Computed values

formula	space group	theory	remark	top zone-centre optical mode [1/cm]
BaMgS2	Cmcm	DFT-PBEsol	without LO-TO splitting	407
CaPdAgGa	R3m	PET-OMAD-S (machine-learned potential)	without LO-TO splitting	202